First-principles data

- monoclinic K3Na2OsO6 (potassium sodium osmium oxide) (#12): r2SCAN energy of formation -1.57 eV/atom
- triclinic Mg-Ag-Ga compound Mg2Ag6Ga3 (#2): r2SCAN energy of formation -0.06 eV/atom
- monoclinic Ca2HfZrN4 (calcium hafnium zirconium nitride) (#10): r2SCAN energy of formation -1.79 eV/atom
- tetragonal Hf-Rh-Ga compound HfRh5Ga4 (#123): r2SCAN energy of formation -0.78 eV/atom
- FePdBr6 (C2/m): r2SCAN+U+rVV10 energy of formation -0.44 eV/atom
- HgBHS (R3m): r2SCAN+rVV10 energy of formation -0.24 eV/atom
- CuMgO2 (I41/amd): r2SCAN energy of formation -1.80 eV/atom
- monoclinic TmSc2In3Te6 (thulium scandium indium telluride) (#12): r2SCAN+rVV10 energy of formation -1.03 eV/atom
- hexagonal Sc6PdSi2 (scandium palladium silicide) (#189): r2SCAN energy of formation -0.63 eV/atom
- monoclinic Sc-Zr-Zn compound ScZr6Zn2 (#12): r2SCAN energy of formation -0.10 eV/atom
- hexagonal Mg4Pt2InGe (magnesium platinum indium germanide) (#187): r2SCAN energy of formation -0.60 eV/atom
- LaCe2YN4 (P2/m): r2SCAN energy of formation -1.70 eV/atom
- monoclinic Sc-Co-Zn compound Sc8CoZn2 (#12): r2SCAN energy of formation -0.19 eV/atom
- tetragonal Ca2Cu6As5 (calcium copper arsenide) (#139): r2SCAN energy of formation -0.43 eV/atom
- hexagonal Ba-Sr-Ga compound Ba3SrGa3 (#194): r2SCAN energy of formation -0.42 eV/atom
- Sr8Ca2Mg (C2/m): r2SCAN energy of formation 0.00 eV/atom